With DFT-r2SCAN, we obtain for LiSbS2 [C2/c] an electric field gradient V_zz at Li of 0.018 ×10²¹ V/m², a (V_xx − V_yy)/V_zz at the Li site of 0.39, a Li quadrupolar coupling constant C_Q (absolute value) of 0.017 MHz, a highest Li NQR frequency of 0.009 MHz, an electric field gradient V_zz at Sb of -21.6 ×10²¹ V/m² and a (V_xx − V_yy)/V_zz at the Sb site of 0.87. Calculations on Pd4Mg8Sr [I4/mmm] with DFT-r2SCAN yield an electric field gradient V_zz at Sr of 2.68 ×10²¹ V/m², a (V_xx − V_yy)/V_zz at the Sr site of 0.00, a Sr quadrupolar coupling constant C_Q (absolute value) of 19.8 MHz, a highest Sr NQR frequency of 3.30 MHz, an electric field gradient V_zz at Pd of -9.88 ×10²¹ V/m² and a (V_xx − V_yy)/V_zz at the Pd site of 0.01. With r²SCAN+rVV10, we obtain for Ru2Y5Te2 [Cmcm] an electric field gradient V_zz at Te of 5.54 ×10²¹ V/m² and a (V_xx − V_yy)/V_zz at the Te site of 0.73. With DFT-r2SCAN, we obtain for Na2Rh2SnO6 [C2/m] an electric field gradient V_zz at Na of 0.79 ×10²¹ V/m², a (V_xx − V_yy)/V_zz at the Na site of 0.83, a Na quadrupolar coupling constant C_Q (absolute value) of 1.99 MHz, a highest Na NQR frequency of 1.10 MHz, an electric field gradient V_zz at Rh of -2.20 ×10²¹ V/m² and a (V_xx − V_yy)/V_zz at the Rh site of 0.68. With r²SCAN+rVV10, we obtain for C22H28N6O8Zn [P-1] an electric field gradient V_zz at Zn of -4.35 ×10²¹ V/m², a (V_xx − V_yy)/V_zz at the Zn site of 0.46, a Zn quadrupolar coupling constant C_Q (absolute value) of 12.8 MHz and a highest Zn NQR frequency of 3.71 MHz. Calculations on RuNbGe [P-62m] with DFT-r2SCAN yield an electric field gradient V_zz at Nb of -3.60 ×10²¹ V/m², a (V_xx − V_yy)/V_zz at the Nb site of 0.08, a Nb quadrupolar coupling constant C_Q (absolute value) of 27.9 MHz, a highest Nb NQR frequency of 4.64 MHz, an electric field gradient V_zz at Ru of -2.04 ×10²¹ V/m² and a (V_xx − V_yy)/V_zz at the Ru site of 0.32. With r²SCAN+rVV10, we obtain for SnCa8N2 [Immm] an electric field gradient V_zz at Sn of 18.0 ×10²¹ V/m², a (V_xx − V_yy)/V_zz at the Sn site of 0.16, an electric field gradient V_zz at N of -0.51 ×10²¹ V/m², a (V_xx − V_yy)/V_zz at the N site of 0.57, a N quadrupolar coupling constant C_Q (absolute value) of 0.251 MHz and a highest N NQR frequency of 0.224 MHz. With DFT-r2SCAN, we obtain for Sc4SiSb [C2/c] an electric field gradient V_zz at Si of 4.64 ×10²¹ V/m², a (V_xx − V_yy)/V_zz at the Si site of 0.01, an electric field gradient V_zz at Sb of 7.97 ×10²¹ V/m², a (V_xx − V_yy)/V_zz at the Sb site of 0.76, a Sb quadrupolar coupling constant C_Q (absolute value) of 105 MHz and a highest Sb NQR frequency of 28.8 MHz. Calculations on Rb4AgZn3F12 [Im-3m] with DFT-r2SCAN yield an electric field gradient V_zz at Rb of 1.85 ×10²¹ V/m², a (V_xx − V_yy)/V_zz at the Rb site of 0.00, a Rb quadrupolar coupling constant C_Q (absolute value) of 5.98 MHz, a highest Rb NQR frequency of 2.99 MHz, an electric field gradient V_zz at Ag of 0.00 ×10²¹ V/m² and an electric field gradient V_zz at Zn of -2.51 ×10²¹ V/m². With r²SCAN+U, we obtain for γ-WFe2O6 an electric field gradient V_zz at W of 10.2 ×10²¹ V/m² and a (V_xx − V_yy)/V_zz at the W site of 0.12. With DFT-r2SCAN, we obtain for Ni5Ca2Si4 [Fmmm] an electric field gradient V_zz at Ca of 1.64 ×10²¹ V/m², a (V_xx − V_yy)/V_zz at the Ca site of 0.56, a Ca quadrupolar coupling constant C_Q (absolute value) of 1.62 MHz, a highest Ca NQR frequency of 0.336 MHz, an electric field gradient V_zz at Si of -4.51 ×10²¹ V/m² and a (V_xx − V_yy)/V_zz at the Si site of 0.65. Calculations on MnFe6Al3 [P21/m] with DFT-r2SCAN yield an electric field gradient V_zz at Mn of 2.29 ×10²¹ V/m², a (V_xx − V_yy)/V_zz at the Mn site of 0.50, a Mn quadrupolar coupling constant C_Q (absolute value) of 18.3 MHz and a highest Mn NQR frequency of 5.25 MHz. Calculations on Cr2Li6O7 [P-1] with r²SCAN+U yield an electric field gradient V_zz at Cr of -6.32 ×10²¹ V/m², a (V_xx − V_yy)/V_zz at the Cr site of 0.32, a Cr quadrupolar coupling constant C_Q (absolute value) of 22.9 MHz and a highest Cr NQR frequency of 11.6 MHz. With DFT-r2SCAN, we obtain for AlRu3Nb2 [Cmmm] an electric field gradient V_zz at Nb of -1.40 ×10²¹ V/m², a (V_xx − V_yy)/V_zz at the Nb site of 0.22, a Nb quadrupolar coupling constant C_Q (absolute value) of 10.8 MHz, a highest Nb NQR frequency of 1.80 MHz, an electric field gradient V_zz at Al of 0.96 ×10²¹ V/m² and a (V_xx − V_yy)/V_zz at the Al site of 0.02. With r²SCAN+U, we obtain for Fe5CaO7 [Cmcm] an electric field gradient V_zz at Ca of 2.93 ×10²¹ V/m², a (V_xx − V_yy)/V_zz at the Ca site of 0.67, a Ca quadrupolar coupling constant C_Q (absolute value) of 2.89 MHz and a highest Ca NQR frequency of 0.590 MHz. With r²SCAN+U, we obtain for CrScBi2O6 [P2_1/c] an electric field gradient V_zz at Bi of -13.6 ×10²¹ V/m², a (V_xx − V_yy)/V_zz at the Bi site of 0.19, a Bi quadrupolar coupling constant C_Q (absolute value) of 138 MHz, a highest Bi NQR frequency of 23.0 MHz, an electric field gradient V_zz at Sc of 0.53 ×10²¹ V/m² and a (V_xx − V_yy)/V_zz at the Sc site of 0.82. With r²SCAN+rVV10, we obtain for Pb2Ba3Cl10 [R-3m] an electric field gradient V_zz at Pb of -5.72 ×10²¹ V/m² and a (V_xx − V_yy)/V_zz at the Pb site of 0.00. With DFT-r2SCAN, we obtain for AgPd2La [R-3m] an electric field gradient V_zz at La of -10.2 ×10²¹ V/m², a (V_xx − V_yy)/V_zz at the La site of 0.00, a La quadrupolar coupling constant C_Q (absolute value) of 50.6 MHz, a highest La NQR frequency of 10.8 MHz, an electric field gradient V_zz at Pd of 11.4 ×10²¹ V/m² and a (V_xx − V_yy)/V_zz at the Pd site of 0.00. With r²SCAN+rVV10, we obtain for HgCs2I2Br2 [P2_1/m] an electric field gradient V_zz at Br of 23.5 ×10²¹ V/m², a (V_xx − V_yy)/V_zz at the Br site of 0.08, a Br quadrupolar coupling constant C_Q (absolute value) of 175 MHz and a highest Br NQR frequency of 87.8 MHz. Calculations on SnGaPdCa [R3m] with DFT-r2SCAN yield an electric field gradient V_zz at Ca of -1.28 ×10²¹ V/m², a (V_xx − V_yy)/V_zz at the Ca site of 0.00, a Ca quadrupolar coupling constant C_Q (absolute value) of 1.26 MHz, a highest Ca NQR frequency of 0.270 MHz, an electric field gradient V_zz at Pd of 3.57 ×10²¹ V/m² and a (V_xx − V_yy)/V_zz at the Pd site of 0.00. With DFT-r2SCAN, we obtain for Ga4ZnIr3Ca2 [P-4m2] an electric field gradient V_zz at Ca of 2.09 ×10²¹ V/m², a (V_xx − V_yy)/V_zz at the Ca site of 0.25, a Ca quadrupolar coupling constant C_Q (absolute value) of 2.06 MHz, a highest Ca NQR frequency of 0.439 MHz, an electric field gradient V_zz at Zn of 4.89 ×10²¹ V/m² and a (V_xx − V_yy)/V_zz at the Zn site of 0.00. With DFT-r2SCAN, we obtain for Sc3Na3TeS8 [R-3m] an electric field gradient V_zz at Na of -0.28 ×10²¹ V/m², a (V_xx − V_yy)/V_zz at the Na site of 0.39, a Na quadrupolar coupling constant C_Q (absolute value) of 0.703 MHz, a highest Na NQR frequency of 0.360 MHz, an electric field gradient V_zz at Sc of 0.39 ×10²¹ V/m² and a (V_xx − V_yy)/V_zz at the Sc site of 0.31. Calculations on ScK2Si4O10F [I4/m] with DFT-r2SCAN yield an electric field gradient V_zz at K of 0.77 ×10²¹ V/m², a (V_xx − V_yy)/V_zz at the K site of 0.24, a K quadrupolar coupling constant C_Q (absolute value) of 1.13 MHz, a highest K NQR frequency of 0.569 MHz, an electric field gradient V_zz at Sc of 2.82 ×10²¹ V/m² and a (V_xx − V_yy)/V_zz at the Sc site of 0.00. With DFT-r2SCAN, we obtain for Pd2DyGe [Pnma] an electric field gradient V_zz at Pd of -5.67 ×10²¹ V/m², a (V_xx − V_yy)/V_zz at the Pd site of 0.52, a Pd quadrupolar coupling constant C_Q (absolute value) of 90.5 MHz, a highest Pd NQR frequency of 25.9 MHz, an electric field gradient V_zz at Ge of 5.25 ×10²¹ V/m² and a (V_xx − V_yy)/V_zz at the Ge site of 0.70.